{"formula": "Mo2S3Te", "sg": "Imm2", "case": "+2.25% biaxial strain in the (010) plane", "xc": "PBE+D3(BJ)", "energy relative to the unstrained cell [meV/atom]": 12.97, "mean in-plane stress, positive in tension [GPa]": 4.847}
{"formula": "MnFePtNi9", "sg": "Amm2", "case": "+4.5% uniaxial strain along [100], other dimensions held", "xc": "GGA-PBEsol", "remark": "doubtful", "uniaxial stress, positive in tension [GPa]": 11.99}
{"formula": "Y2CdP2Br2", "sg": "R3m", "xc": "LDA", "remark": "doubtful: the gap is so narrow that the bands may be inverted", "mean electron mass [m_e]": 0.17}
{"formula": "VSnS4", "sg": "P3m1", "xc": "PET-OMat-S+D3(BJ) (machine-learned potential)", "volume [Å³/atom]": 19.9}
{"formula": "FeNbS4", "case": "atomically thin sheet", "xc": "LDA", "remark": "not the ground state", "density of states within about 0.4 eV of the Fermi level [states/eV per atom]": 0.654, "largest spin moment on one atom [μB]": 0.768}
{"formula": "FeZnSSe", "sg": "Cm", "case": "+1.6% biaxial strain in the (001) plane", "xc": "vdW-DF-cx", "largest spin moment on one atom [μB]": 3.226}
{"formula": "D022-TiGa3", "xc": "PW91", "density of states within about 0.2 eV of the Fermi level [states/eV per atom]": 0.378, "mean Fermi velocity [10⁵ m/s]": 5.360}
{"formula": "ZrNb2CN2", "sg": "I4/mmm", "case": "+3% biaxial strain in the (110) plane, other dimensions held", "xc": "GGA-PBE", "theoretical band gap [eV]": 0.00}
{"formula": "SrAl2TiO6", "sg": "I-42m", "xc": "mBJ", "hole mass (harmonic mean over directions) [m_e]": 1.298}
{"formula": "ordered Sr0.5Ca0.5S", "sg": "R-3m", "xc": "GGA-PBE", "energy of formation [eV/atom]": -2.29}
{"formula": "W2Al", "sg": "P42/mnm", "xc": "EAM (force field)", "volume [Å³/atom]": 16.5}
{"formula": "WMo3S4Se4", "sg": "P3m1", "xc": "PET-OMAD-S+D3(BJ) (machine-learned potential)", "volume [Å³/atom]": 17.5}
{"formula": "TaNbO5", "sg": "Pm", "case": "+2% uniaxial strain along [001]", "xc": "optB88-vdW", "remark": "doubtful", "mean electron mass [m_e]": 0.83}
{"formula": "Ag3Bi2SbS6", "sg": "P-3m1", "xc": "r²SCAN", "theoretical smallest direct gap [eV]": 1.008}
{"formula": "Sn2GeSi7", "sg": "Cm", "case": "-1% biaxial strain in the (010) plane", "xc": "GGA-PBE", "hole mass (harmonic mean over directions) [m_e]": 0.157, "energy relative to the unstrained cell [meV/atom]": 2.451, "mean in-plane stress, positive in tension [GPa]": -1.656}
{"formula": "NiCuAl4", "sg": "P4/mmm", "case": "on the lattice of PtCuAl4", "xc": "GGA-PBEsol", "density of states within about 0.2 eV of the Fermi level [states/eV per atom]": 0.356}